Within PBE+D3(BJ), substitutional Cu on the Hg site in ZnHgSSe in Pmm2, orthorhombic (sublattice concentration 1/8) (remark: doubtful: it includes the strain energy of another functional's geometry) is found to have a substitution energy of 0.36 eV.

Within SevenNet-0+D3(BJ) (machine-learned potential), substitutional I on the Se site (site 2 of 5) in Hf3ZrSe5Te3 in Pm, monoclinic (sublattice concentration 1/10) is found to have a substitution energy of 0.00 eV.

Substitutional C on the As site (site 4 of 4) in Ga5AlAs6 (gallium aluminum arsenide) in R3, rhombohedral (sublattice concentration 1/12) was studied in PBEsol, where its substitution energy equals 2.27 eV.

Substitutional Pb on the Ba site in Ba2ZrTiO6 (barium zirconium titanium oxide) in Fm-3m, cubic (sublattice concentration 1/8) was studied in PET-OMat-S (machine-learned potential), where its substitution energy equals 4.04 eV.

Within PBEsol, substitutional Ge on the Si site (next to 3 Co, 6 Si and 1 Ti) in TiCoNiSi6 (titanium cobalt nickel silicide) in P3m1, trigonal (sublattice concentration 1/24) (remark: doubtful: it includes the strain energy of another functional's geometry) is found to have a substitution energy of 0.65 eV.

Substitutional Tl on the Zn site (site 1 of 3) in Zn3InAlO6 (zinc indium aluminum oxide) in R3m, rhombohedral (sublattice concentration 1/12) was studied in MACE-MPA-0 (machine-learned potential), where its substitution energy equals 2.46 eV.

Within PBEsol, a substitutional Sb atom (site 1 of 2) in 4H-Ge (sublattice concentration 1/32) (remark: doubtful) is found to have a substitution energy of 0.57 eV.

Substitutional N on the C site (site 2 of 3) in Ta3NbC3 (tantalum niobium carbide) in R3m, rhombohedral (sublattice concentration 1/12) was studied in PET-OMat-S (machine-learned potential), where its substitution energy equals -0.78 eV.

Within PBE, substitutional Al on the B site in zinc-blende BN (sublattice concentration 1/27) is found to have a substitution energy of 2.53 eV.

Substitutional Ge on the Al site (site 2 of 5) in ordered AlP0.5As0.5 in P-3m1, trigonal (sublattice concentration 1/24) was studied in PBE, where its substitution energy equals 1.34 eV.

Substitutional C on the N site (site 4 of 6) in Al3B5N8 in Cm, monoclinic (sublattice concentration 1/16) was studied in MACE-MPA-0+D3(BJ) (machine-learned potential), where its substitution energy equals 3.52 eV.

Within SCAN, substitutional Se on the Te site in maslovite (PtBiTe) (sublattice concentration 1/8) (remark: doubtful: it includes the strain energy of another functional's geometry) is found to have a substitution energy of 0.18 eV.

Within LDA, substitutional Bi on the Te site in ZrTe2 (zirconium telluride) in P-3m1, trigonal (-0.75% biaxial strain in the (0001) plane, 1/18 doping) (remark: doubtful: it includes the strain energy of another functional's geometry) is found to have a substitution energy of 1.41 eV.

Substitutional W on the Hf site (next to 2 C and 4 N) in Hf3C2N in I4/mmm, tetragonal (sublattice concentration 1/15) was studied in revTPSS (remark: doubtful: it includes the strain energy of another functional's geometry), where its substitution energy equals 3.43 eV.

Within LDA, substitutional F on the N site (site 4 of 4) in TaNb5N6 (tantalum niobium nitride) in Pmm2, orthorhombic (sublattice concentration 1/12) (remark: doubtful: it includes the strain energy of another functional's geometry) is found to have a substitution energy of 2.26 eV.

Within LDA, substitutional Zn on the Si site in VSi2 (vanadium silicide) in P3112, trigonal (sublattice concentration 1/18) (remark: doubtful: it includes the strain energy of another functional's geometry) is found to have a substitution energy of 1.10 eV.

Substitutional S on the O site in CsO (cesium oxide) in Immm, orthorhombic (sublattice concentration 1/16) was studied in r2SCAN, where its substitution energy equals -0.02 eV.

Substitutional Al on the Ga site in Sc2GaN3 (scandium gallium nitride) in P-3m1, trigonal (sublattice concentration 1/4) was studied in r2SCAN (remark: doubtful: it includes the strain energy of another functional's geometry), where its substitution energy equals -2.23 eV.

Within PET-MAD-S 1.6 (machine-learned potential), substitutional Sb on the Si site (10-fold site) in PdCuSi2Ge2 in R3m, rhombohedral (sublattice concentration 1/8) is found to have a substitution energy of 0.34 eV.

Substitutional Ca on the Ba site (12-fold site) in Ba3SrNb2O9 (barium strontium niobium oxide) in P-3m1, trigonal (sublattice concentration 1/6) was studied in PET-OMat-S (machine-learned potential), where its substitution energy equals 0.89 eV.

Substitutional Cd on the Ga site in Li2GaAlO4 (lithium gallium aluminum oxide) in C2/m, monoclinic (sublattice concentration 1/4) was studied in PBEsol, where its substitution energy equals 4.79 eV.

Hf substituting for Sb in a sheet of GeBiSbTe4 (1 in 4) was studied in PBE (remark: doubtful: it includes the strain energy of another functional's geometry), where its substitution energy equals -1.00 eV.

Substitutional N on the O site (site 2 of 3) in θ-Al2O3 in C2/m, monoclinic (sublattice concentration 1/18) was studied in PBE+D3 (remark: doubtful: it includes the strain energy of another functional's geometry), where its substitution energy equals 4.90 eV.

H substituting for O in MnO2 in P42nm (1 in 24) was studied in PBE, where its substitution energy equals 2.61 eV.